Computed values

At the optB88-vdW//r²SCAN+rVV10 level, the reaction [C4H9O3P]* + Ru(tmm)(CO)3 → [C4H9O3P]Ru(tmm)(CO)2* + CO (Ru(tmm)(CO)3 = tricarbonyl(trimethylenemethane)ruthenium) at a full inhibitor layer of butylphosphonic acid (bound by BuPO3H2 → PC4H10O3* + H*; 2.8 per nm²), less one molecule per cell, on wurtzite CoO(0001) with 5.7 bridging OH per nm² (a model of cobalt's native oxide) (1.40 nm² cell) (remark: not checked against measurements; an unconfirmed saddle; this method nearly closes the oxide's gap) shows a transition-state energy relative to the separated reactants of 0.70 eV and an activation energy from the adsorbed state of 1.90 eV.

At the r²SCAN+rVV10 level, the reaction MoO2(acac)2 → C10H13MoO6* + H* (by C-H scission; MoO2(acac)2 = bis(acetylacetonato)dioxomolybdenum) at a full inhibitor layer of aniline (bound by aniline → C6H6N* + ½ H2; 2.7 per nm²), less one molecule per cell, on clean W(110) surface (1.48 nm² supercell) shows a net Bader charge of the reacting W atom at the TS of 0.23 e, a net Bader charge of the reacting C atom at the TS of -0.22 e and a net Bader charge of the reacting H atom at the TS of -0.09 e.

According to r²SCAN+rVV10, the reaction O-H* + HfCl4 → O-HfCl3* + HCl at a full inhibitor layer of aniline (bound by aniline + OH* → C6H6N* + H2O; 4.6 per nm²), less one molecule per cell, on hydroxylated monoclinic HfO2(-111) slab with a terminal OH density of 2.3 nm⁻² and a bridging OH density of 2.3 nm⁻² (1.31 nm² supercell) (remark: not checked against measurements) has a transition-state energy relative to the separated reactants of 0.23 eV, an activation energy from the adsorbed state of 0.91 eV, a change in transition-state energy due to the inhibitor (inhibited − uninhibited, most favorable site on each) of 2.72 eV, a reaction energy before product desorption, relative to the separated reactants of 0.17 eV and a reaction energy from the separated reactants to the separated products of -0.38 eV.

At the transition-state theory on optB88-vdW//r²SCAN+rVV10 level, MoOCl4 adsorbed on (101) surface of α-cristobalite SiO2 at a coverage of 4.9 NH2 nm⁻² (1.63 nm² supercell) (remark: not checked against measurements; the slab has a lower form; the surface is metastable, as it has a lower form) shows an Arrhenius activation energy Ea,des for desorption of the intact molecule, T = 250 °C of 1.20 eV, a log10(k_des/s⁻¹) for molecular desorption at 150 °C of 3.3, a log10(k_des/s⁻¹) for molecular desorption at 250 °C of 6.0, a log10(k_des/s⁻¹) for molecular desorption at 350 °C of 7.9 and a log10(k_des/s⁻¹) for molecular desorption at 450 °C of 9.2.

At the transition-state theory on optB88-vdW//r²SCAN+rVV10 level, the reaction [C6H4N3]* + Mo(CO)6 → [C6H4N3]Mo(CO)5* + CO at a full inhibitor layer of benzotriazole (bound by benzotriazole → C6H4N3* + ½ H2; 5.0 per nm²), less one molecule per cell, on bare (100) face of TiN (1.78 nm² periodic slab, gas held at 10 Pa) (remark: not checked against measurements; from a constrained structure, not a true saddle; with estimated vibrations) shows a log10 of the surface reaction rate constant relative to the adsorbed state, k in s⁻¹, T = 250 °C of -31.6.

At the optB88-vdW//r²SCAN+rVV10 level, the reaction Ru(cymene)(chd) → Ru(chd)* + cymene* (Ru(cymene)(chd) = (1,3-cyclohexadiene)(p-cymene)ruthenium) on clean Mo(110) surface (1.12 nm² supercell) (remark: r2SCAN+rVV10 missed its lab check on barriers; a higher saddle may lie on the way; crowded by its periodic images; the adsorbed molecule has a nearly broken bond) shows an activation energy from the adsorbed state of 2.16 eV.

According to r²SCAN+rVV10, the reaction Hf(NMe2)4 → Hf(NMe2)3* + NMe2* (Hf(NMe2)4 = tetrakis(dimethylamido)hafnium) at a full inhibitor layer of aniline (bound by aniline → aniline*; 0.9 per nm²) on a-Al2O3 surface covered with fluorine at 7.2 atoms/nm² (1.11 nm² supercell) (remark: not checked against measurements; in the adsorbed product the ligand only bridges to the surface; one patch of a glass that a learned potential made; the slab has a lower form) has a reaction energy before product desorption, relative to the separated reactants of -1.94 eV.

At the rev-vdW-DF2//r²SCAN+rVV10 level, the reaction Ru(acac)2(CO)2 → C12H13O6Ru* + H* (by C-H scission; Ru(acac)2(CO)2 = bis(acetylacetonato)dicarbonylruthenium) on clean Cu(111) surface (1.48 nm² supercell) (remark: r2SCAN+rVV10 missed its lab check on barriers) shows a transition-state energy relative to the separated reactants of 0.48 eV.